HSE06 ΔSCF on r2SCAN+rVV10 geometries run on clean bixbyite In2O3(111) surface, surface In atom (bonded to 5 O, and to Cl of the adsorbate; 0.8 Å below the adsorbate-free surface's top heavy atom; one of 2 alike) beside reacted SiCl4 (split into Cl3Si (on O) and Cl (on In)), coverage 0.56 per nm² (remark: its lab check passed, but had no case like this; its calibration, in a metal, may not carry over; other products may be lower) finished: core-level In 3d5/2 binding energy (from the vacuum level of the adsorbate-free surface, calibrated to one measured line) = 449.34 eV
DFT-HSE06 run on F on O's site in amorphous InGaZnO4, at an O site originally bonded to Ga at 1.86 Å, Zn at 1.97 Å, In at 2.21 Å, Fermi level at the conduction band minimum, against ½F2 and ½O2 (remark: a learned potential made the glass; not checked against measurements; one site in one model; includes a lasting rearrangement of the glass) finished: formation energy (charge +1) = -0.73 eV
harmonic transition-state theory on r2SCAN+rVV10//rev-vdW-DF2 run on HCl* dissociation to Cl* + H* on Cl-precovered (9.1 nm⁻²) Si-terminated NbSi2(10-12), 1.53 nm² cell (remark: the same calculation in rev-vdW-DF2 missed its lab check on clean surfaces' barriers; the surface itself rearranges; the layer rearranges into a higher form than its reference, and a lower one may exist; the layer rearranges into a lower form than its reference; the layer has a lower arrangement that the search missed; counts from the reactant's rearranged layer; the search may have missed a lower arrangement of the layer; may include a further rebuilding of the surface) finished: log10 of the backward rate constant in s⁻¹ (300 °C, per site at unit coverages) = -6.5
ωB97M-V//r2SCAN+rVV10 run on SiMeCl3 adsorbed on bare monoclinic HfO2(-111), coverage 0.76 per nm², intact (remark: not checked against measurements; at best metastable, as a reacted form is lower in r2SCAN+rVV10) finished: adsorption energy (negative if bound) = -1.67 eV
rev-vdW-DF2 run on NO adsorbed on Si/Ti-terminated Ti5Si3(0001), 1.44 nm² cell (remark: the program warned about an electronic state) finished: work function (0.7 per nm²) = 4.64 eV, work function (1.4 per nm²) = 4.73 eV, mean Bader charge per adsorbate (1.4 per nm²) = -1.47 e, work function (4.2 per nm²) = 5.61 eV, work function (5.6 per nm²) = 5.85 eV, mean Bader charge per adsorbate (5.6 per nm²) = -1.59 e
r2SCAN+rVV10 on rev-vdW-DF2 geometries run on clean Au(111) single-crystal surface, ordered monolayer of the carboxylic acid C12H24O2 (R-COOH → RCOO* + ½ H2, R = undecyl), 3.92 molecules per nm², 2 per cell (remark: this kind of calculation missed its lab check; such changes were mostly too negative; without the herringbone reconstruction) finished: change in work function on coating = -0.55 eV
HISS run on O vacancy with 2 N in place of 2 O beside it near the interface of amorphous Al2O3 on amorphous InGa3Zn2O8, 0.3 Å into the amorphous InGa3Zn2O8 from interface 1 (remark: one site in one model; includes a wider rearrangement of the stack; a lower structure may be missing; involves a charge at which two N have bonded as N2 or its anion; the defect moves or rebonds away from this site; an unsure charge correction; not checked against measurements) finished: passivation reaction energy (negative if exothermic) exchanging atoms with N2 molecules and O2 molecules (Fermi level at mid-gap of amorphous InGa3Zn2O8) = 6.87 eV
DFT-HSE06 run on interstitial O near the interface of SiO2 on the polar faces of 4H-SiC, 0.4 Å into the amorphous SiO2 from interface 2, the C face, (000-1), of 4H-SiC against SiO2, bonded to 1 C + 1 Si at charge +1, bonded to 3 Si at charge -2 (remark: one site in one model; one charge is only metastable; this method missed its lab check; includes rebonding) finished: vertical level above valence band of 4H-SiC (charge -1 to 0) = 0.76 eV, relaxation energy after the vertical transition (charge -1 to 0) = 2.99 eV, mass-weighted displacement ΔQ between the charge states (0/-1) = 7.4 amu^½ Å
LAK on r2SCAN geometries run on amorphous In-Ga-Zn oxide (In:Ga:Zn = 3:1:2), Ga atom (bonded to 4 O; 3.14 Å from the defect) at an O vacancy with one H 2.8 Å away (charge -1; as H on metal; the missing O was bonded to 2 In, 1 Ga and 1 Zn; the metals nearest to the vacant site are In at 1.5 Å, In at 2.1 Å, Zn at 2.2 Å, Ga at 2.2 Å and Ga at 3.4 Å) (remark: such values missed their lab check; a learned potential made the glass; metals trap two of the electrons, and in HSE06 such forms are almost never as stable as charge +1) finished: quadrupole coupling C_Q of ⁷¹Ga = -15.3 MHz
DFT-HSE06 run on magnesium zinc selenide (MgZn3Se4) (space group #215), substitutional arsenic on the selenium site (As_Se), an ordered alloy (remark: not checked against measurements) finished: zero phonon line (electron capture at charge 0) = 1.69 eV, relaxation energy (electron capture at charge 0) = 0.50 eV, mean phonon energy (electron capture at charge 0) = 28 meV, lower bound on the Huang Rhys factor (electron capture at charge 0) = 18.1, classical barrier to nonradiative capture (electron capture at charge 0) = 0.70 eV, emission peak if radiative (electron capture at charge 0) = 1.19 eV
ωB97M-V without VV10//ωB97X-D3(BJ) run on gaseous GaCl2(NiPr2), name: dichloro(diisopropylamido)gallium (remark: not checked against measurements) finished: mean static electronic polarizability = 20.4 Å³
ωB97M-V/SMD//B3LYP-D4 run on wet-chemical oxidation of the Si-C bond in a SiOCH low-k dielectric (Si(OSiH3)(OH)2-CH3 cluster) by aqueous H2O2, 3 further explicit waters, etchant at 1 mol/L, multistep oxidation (remark: this method missed its lab check) finished: electronic energy of the reactant complex relative to the separated reactants = -45.1 kJ/mol, electronic energy of the first transition state relative to the separated reactants (Si-O forms and 2 H transfers) = 42.3 kJ/mol, electronic energy of the intermediate relative to the separated reactants (adduct) = 29.9 kJ/mol, electronic energy of the product complex relative to the separated reactants = -379.3 kJ/mol